{"compound": "interstitial F at the metastable form of the Σ5 (310)[001] symmetric tilt grain boundary in θ-CuAl2", "system": "most stable interstitial site, one solute atom per 0.91 nm²", "method": "r2SCAN", "remark": "not checked against measurements", "segregation energy relative to an interstitial site in bulk CuAl₂ (negative = favourable) [eV]": -0.78}
{"compound": "interstitial O at the metastable form of the coincidence interface of Al-terminated θ-CuAl2(001) with Ta-terminated WC-type TaN(0001)", "system": "one solute atom per 1.08 nm², matched at 3:15 surface cells, rotated by 15°, TaN strained by 0.1% and -3.7%", "method": "PBEsol", "remark": "not checked against measurements; an idealized interface, with no sites tried inside the TaN; the clean interface may be only metastable", "E_seg,min (bulk interstitial reference in CuAl₂, negative = bound) [eV]": -0.43}